Computed values

Calculations on the (100) face of anhydrite II (CaO4S) (3.5 Å thick film) with PBE0@PBE yield a CBM depth below vacuum of 1.2 eV. With r2SCAN, we obtain for the (100) surface of YSc2In3N6 in C2/m (13.9 Å film) a CBM depth below vacuum of 2.7 eV.